According to r2SCAN+rVV10, the (11-20) surface of NaHgF3 (R3c) has a surface energy per unit area of 0.46 J/m^2.

At the r²SCAN level, the (001) surface of Mn2CoSn3 (Cmmm) shows a surface energy per unit area of 0.86 J/m^2.